We ran RPBE//r2SCAN+rVV10 on the reaction HF(g) → F(surface) + 1/2 H2(g) on initially bare Al(100), after adsorbing 3.1 F per nm² (1.27 nm² cell) (remark: r2SCAN+rVV10 missed its lab check; a rebuilt layer, which a real surface needn't reach) and found that its integral reaction energy at this coverage, averaged from zero coverage is -1.43 eV.
When the reaction Si-N + HF → Si-F + H-N of one molecule with one Si-N bond in a-SiN:H with 20 at.% H (Si44N62H26 model) (one bond selected for low product energy, r = 1.86 Å, CN(attacked Si) = 4 N, CN(leaving N) = 3 Si, angles to the bond at the leaving atom 120° and 128°) is calculated with rev-vdW-DF2 on r2SCAN+rVV10 geometries (remark: barely checked against measurements; the glass is a bond-switching model; probably about 0.2 eV too low, to judge by coupled cluster on molecules), the TS energy (relative to the isolated molecule and bare glass) is 0.87 eV and the barrier to reaction from the molecule's energetically most favourable state beside the bond is 0.70 eV.
We ran optB88-vdW//rev-vdW-DF2 on the reaction Al(C2H5)3* → Al(C2H5)2* + C2H5* on Al-terminated θ-CuAl2(001) precovered with 2.2 dmap per nm² (1.83 nm² cell, dmap: 1-dimethylamino-2-propoxide) (remark: the same calculation in rev-vdW-DF2 missed its lab check on clean surfaces' barriers; the layer rearranges into a higher form than its reference, and a lower one may exist; it binds differently on the clean surface; the clean surface's cell may differ in width) and found that its TS energy shift, covered minus clean surface, gas-referenced is 0.70 eV.
When a surface Hf atom (bonded to 6 O, and to Xe of the adsorbate; 1.9 Å below the adsorbate-free surface's top heavy atom) beside reacted XeF2 (split into Xe (on Hf) and 2 × F (on Hf)) on hydroxylated monoclinic HfO2(-111), with 2.3 terminal OH and 2.3 bridging OH per nm² (coverage 0.76 per nm²) is calculated with HSE06 ΔSCF on r2SCAN+rVV10 geometries (remark: its lab check passed, but had no case like this; other products may be lower; less sure for a transition metal in a compound), the Hf 4f7/2 chemical shift referenced to the substrate's own Hf 4f7/2 line is 0.07 eV.
We ran DFT (r2SCAN) on near-interfacial V_O defect containing 2 added H atoms, a-HfO2 on a-In3GaZn2O8 (6.4 Å into the a-In3GaZn2O8 from interface 1) (remark: one site in one model; a lower structure may be missing; the passivant doesn't stay bonded at the defect; not checked against measurements) and found that its binding energy of 2 H atoms relative to separate interstitials 6.3 Å into amorphous In3GaZn2O8 (positive if bound), Fermi level at the amorphous In3GaZn2O8 valence-band edge is -0.37 eV, its interstitial-H binding energy (positive if bound) relative to 2 separate H_i 6.3 Å into amorphous In3GaZn2O8, Fermi energy at the a-In3GaZn2O8 gap center is -0.37 eV and its binding energy relative to 2 separated H interstitials 6.3 Å deep in amorphous In3GaZn2O8 (positive for binding), with the Fermi level at the a-In3GaZn2O8 CBM is -0.37 eV.
When the gas-phase reaction [Ge(NMe2)2]2 → 2 Ge(NMe2)2 is calculated with ωB97M-V//PBE0-D3(BJ) (remark: not checked against measurements), the dissociation enthalpy at 298 K is 85.1 kJ mol⁻¹, the Gibbs energy change on reaction at 298 K and 1 bar is 24 kJ mol⁻¹, the Gibbs energy change on reaction at 500 K and 1 bar is -17 kJ mol⁻¹ and the Gibbs energy change on reaction at 700 K and 1 bar is -58 kJ mol⁻¹.
When a C atom (bonded to 3 H, and to Ru of the surface) of intact adsorbed AlMe3 on Ru(0001)-(2×2) with 0.25 ML of O in hcp sites (adsorbate coverage of 0.99 per nm²) is calculated with r2SCAN+rVV10 (remark: partly dissociated, with a bond stretched by over 18%; at best metastable, as a reacted form is lower), the shortest C–H bond is 1.09 Å, the maximum bond distance r_max(C–H) is 1.11 Å, the distance from adsorbate C to the bonded surface Ru atom is 2.22 Å and the height along the surface normal, measured from the adsorbate-free slab's topmost heavy atom is 1.1 Å.
We ran LC-ωPBE-D3(BJ)/SMD//B3LYP-D4 on the aqueous cleavage of the Hf-O bond of HfF3-OSi(OH)3 (a cluster model of a silicate of Hf) by water (pure-water hydrolysis, 3 explicit water molecules added) (remark: this method missed its lab check; rough, as its top isn't a saddle; the metal has fewer neighbors than in many solids, so may react far more easily than its film; the metal may hold too few waters; ωB97M-V's barriers on metals are below measured ones; forms with a further bridge, which can be much lower, were left out) and found that its ΔG‡ at 25 °C (maximum rise in G from the reactants or any prior minimum) is 67.4 kJ mol⁻¹ and its log10 of the per-bond transition state theory rate in s⁻¹ at 25 °C in pure H2O is 1.0.
When H interstitial near the Si(001) interface with HfO2 (0.9 Å into the Si from interface 1, the upper (001) face of Si against HfO2, bonded to 1 O at charge +1, bonded to 1 Si at charge -1, Fermi level at the VBM of Si, against H2 molecules) is calculated with hybrid DFT (HSE06) (remark: one site in one model; not checked against measurements), the ΔE_f, charge state 0 is 1.50 eV and the ΔE_f, charge state -1 is 1.31 eV.
When the gas-phase reaction Ti(tBu)4 → TiH(tBu)3 + Me2C=CH2 is calculated with transition-state theory on ωB97M(2)//PBE0-D3(BJ) (remark: not checked against measurements), the common logarithm of the unimolecular rate coefficient in the high-pressure limit (s⁻¹), 200 °C is -4.6, the common logarithm of the unimolecular rate coefficient in the high-pressure limit (s⁻¹), 300 °C is -1.5 and the common logarithm of the unimolecular rate coefficient in the high-pressure limit (s⁻¹), 400 °C is 0.7.
We ran r2SCAN ΔSCF on the point defect Ti_{Si} in 4H-carborundum (4H polytype, charge 0, on the Si site with 4 C at 1.88 to 1.89 Å, atom: C with 4 Si at 1.90 to 1.91 Å, 3.1 Å from the defect) (remark: such values missed their lab check) and found that its C 1s binding energy shift with respect to the corresponding site in the pristine bulk is 0.09 eV, its C 1s BE shift referenced to the mean over C sites in the pristine host is 0.12 eV, its initial-state component of the carbon 1s XPS chemical shift, referenced to the same crystallographic site in the defect-free host is 0.17 eV and its ΔE_B(C 1s) due to final-state effects (vs. the same site in the pristine host) is -0.08 eV.
We ran transition-state theory on r2SCAN+rVV10 on the reaction [C4H8O]H* + MoO2Cl2 → [C4H8O]MoO2Cl* + HCl at a full inhibitor layer of butanal (bound by butanal + H* → C4H9O*; 3.0 per nm²) on hydroxylated m-ZrO2(-111), bridging OH coverage 4.5 nm⁻² (at a gas pressure of 10 Pa, in a 1.33 nm² simulation cell) (remark: not checked against measurements; with estimated vibrations) and found that its Arrhenius E_a of the reaction from the adsorbed state at 400 °C is 0.29 eV, its log10 of the forward prefactor in s⁻¹ at 400 °C, with the adsorbed state as the initial state is 13.2, its log10 of the first-order rate constant for reaction of the adsorbed species, in s⁻¹, at 400 °C is 11.1, its base-10 logarithm of the reverse rate coefficient in s⁻¹ at 400 °C is 9.0 and its decadic logarithm of the reaction probability per incident molecule at 400 °C is 0.0.